Within RPBE, CO(ads) on TiN(111) with NH termination, one NH on every next nitrogen lattice site (coverage 1.08 per nm², intact) (remark: an idealized termination; a bond of the surface opens) is found to have a shortest C_ads–N_surf bond distance of 1.22 Å.